The point defect Nᵢ in Co in Fm3̄m (ferromagnetic state, most favorable site, N–Co coordination number 6) was studied in RPBE, where its minimum N-Co distance equals 1.87 Å and its d(N–nearest ideal Co site) equals 1.78 Å.